When gallium replacing zinc in La2FeZnC (P4/mmm) (1 in 6) is calculated with PBEsol+DMFT, the largest screened d-shell local moment in the paramagnetic phase is 0.660 μ_B and the largest instantaneous d-electron local moment is 1.925 μ_B.
We ran r2SCAN on Hf2ZrTiN4(11-20) surface (R-3m) (4.7 Å film) and found that its surface energy γ is 3.00 J/m2.
We ran r2SCAN on tellurium replacing phosphorus in Nb4CoP (P4/mcc) (1 in 4) and found that its length of lattice vector a is 6.178 angstrom, its c is 5.068 angstrom, its average of the 10 shortest interatomic distances from the doping site is 2.753 angstrom and its lattice volume change on a per-atom basis is 3.438 %.
We ran HSE03 on substitutional platinum (site 2 of 2) in Au (C2/m) (1 in 27) (remark: doubtful) and found that its density of states within about 0.4 eV of the Fermi energy is 0.208 states/eV per atom.